Computed values

1. α-cristobalite SiO2(101) with 4.9 single silanols per nm², etch step (*O)2SiF2 + CF4(g) → (*O)SiF3 + *OCF3 (CF4 breaking the Si-O back bond; once the site has reacted with 1 HF), 1.63 nm² cell: r²SCAN+rVV10 (remark: this method missed its lab check on barriers) activation barrier relative to the adsorbed reactants 3.11 eV, ΔE‡ measured from the separated reactants 2.85 eV, reverse barrier 2.72 eV, overall activation energy (maximum energy increase from any state to any subsequent state) 3.11 eV
2. clean Si(001)-2×1 with −1.5% in-plane biaxial strain, reaction Si2H6(g) → SiH3* + SiH3* (dissociative adsorption; the two halves go to facing atoms of two dimer rows) at whichever two nearby dimer atoms give the lowest path (bare Si and bare Si), 2.29 nm² supercell: r²SCAN+rVV10 (remark: this method missed its lab check on barriers; a state with two lone dangling bonds may have a lower, spin-polarized form) activation barrier relative to the adsorbed state 0.52 eV, apparent barrier referenced to separated reactants -0.11 eV, reverse barrier 2.06 eV, overall activation energy, largest rise from any state to a later one 0.52 eV